DFT results

r2SCAN gives Mg$_3$Pd$_2$Au (P4/mmm) a N(E$_F$) with SOC of 0.34 per eV per atom.
r2SCAN gives TaPt$_4$Zn$_3$ (P4/mmm) a N(E$_F$) with SOC of 0.30 per eV per atom and an atomisation energy per atom including spin-orbit effects of 4.69 eV atom⁻¹.
r2SCAN predicts that VPd$_6$Sb (P4/mmm) has a N(E$_F$) with SOC of 0.57 per eV per atom.
r2SCAN gives Lu$_2$RhIr (Fm$\bar{3}$m) a N(E$_F$) with SOC of 0.28 per eV per atom and an atomisation energy per atom including spin-orbit effects of 6.04 eV atom⁻¹.
r2SCAN gives SrAu$_6$Al (P4/mmm) a N(E$_F$) with SOC of 0.43 per eV per atom.
r2SCAN gives Pd$_{12}$AuIn$_3$ (P4/mmm) a N(E$_F$) with SOC of 0.67 per eV per atom.
r2SCAN predicts that BaLaPt2Zn2 (P-3m1) has a N(E$_F$) with SOC of 0.67 per eV per atom.
r2SCAN gives La$_3$PdPt$_3$ (Imm2) a N(E$_F$) with SOC of 0.64 per eV per atom.
r2SCAN predicts that CaPtSn (Pnma) has a N(E$_F$) with SOC of 0.40 per eV per atom.
r2SCAN gives Au5Zn3 (Cmmm) a N(E$_F$) with SOC of 0.25 per eV per atom.
r2SCAN gives Y$_4$PtSe$_2$S (P2/m) a N(E$_F$) with SOC of 0.53 per eV per atom.
r2SCAN gives Sc4Ni2PtAu (R-3m) a N(E$_F$) with SOC of 0.56 per eV per atom.
r2SCAN gives Ag3Au7Zn2 (P2/m) a N(E$_F$) with SOC of 0.28 per eV per atom.
r2SCAN+rVV10 gives La$_3$RuTe$_2$ (I4/mmm) a N(E$_F$) with SOC of 0.44 per eV per atom.
r2SCAN+rVV10 predicts that Hg$_2$CdTeSe$_2$ (Cmc2$_1$) has a N(E$_F$) with SOC of 0.00 per eV per atom.
r2SCAN gives SrMg$_2$PtGe (I4mm) a N(E$_F$) with SOC of 0.39 per eV per atom.
r2SCAN predicts that YNiSn$_3$ (Pbcm) has a N(E$_F$) with SOC of 0.46 per eV per atom.
r2SCAN predicts that BaSrZn$_2$SnSi (P3m1) has a N(E$_F$) with SOC of 0.23 per eV per atom.
r2SCAN gives Hf$_3$PdAl$_3$Si$_2$ (P$\bar{6}$2m) a N(E$_F$) with SOC of 0.54 per eV per atom.
r2SCAN gives HfNb$_{11}$ (Cmmm) a N(E$_F$) with SOC of 1.41 per eV per atom and an atomisation energy per atom including spin-orbit effects of 6.31 eV atom⁻¹.
r2SCAN predicts that MnFe$_3$Ir$_{12}$ (P4/mmm) has a N(E$_F$) with SOC of 0.83 per eV per atom and an atomisation energy per atom including spin-orbit effects of 5.99 eV atom⁻¹.
r2SCAN predicts that Sr$_2$Pt$_4$SnSb$_3$ (P$\bar{4}$m2) has a N(E$_F$) with SOC of 0.45 per eV per atom.
r2SCAN gives Ca$_3$GaSn$_3$ (C2/m) a N(E$_F$) with SOC of 0.36 per eV per atom.
r2SCAN gives MoPt2Cu (Pmmm) a N(E$_F$) with SOC of 0.58 per eV per atom.
r2SCAN+rVV10 predicts that BaLaPt$_2$Sb$_2$ (P$\bar{3}$m1) has a N(E$_F$) with SOC of 0.35 per eV per atom.
r2SCAN+rVV10 gives Nb$_3$WSe$_8$ (Cm) a N(E$_F$) with SOC of 0.16 per eV per atom.
r2SCAN predicts that HfVSi (P4/nmm) has a N(E$_F$) with SOC of 0.39 per eV per atom and an atomisation energy per atom including spin-orbit effects of 5.89 eV atom⁻¹.
r2SCAN gives WNi$_6$Pt$_5$ (Immm) a N(E$_F$) with SOC of 0.91 per eV per atom and an atomisation energy per atom including spin-orbit effects of 5.18 eV atom⁻¹.
r2SCAN+rVV10 predicts that Ba$_2$CaPt$_4$Sb$_3$ (P$\bar{4}$m2) has a N(E$_F$) with SOC of 0.44 per eV per atom.
r2SCAN predicts that Hf3Al7 (C2/m) has a N(E$_F$) with SOC of 0.38 per eV per atom and an atomisation energy per atom including spin-orbit effects of 4.76 eV atom⁻¹.
r2SCAN predicts that Pu3SnH (Pm-3m) has a N(E$_F$) with SOC of 1.05 per eV per atom.
r2SCAN predicts that PdPt$_8$Cu$_2$ (C2/m) has a N(E$_F$) with SOC of 1.07 per eV per atom.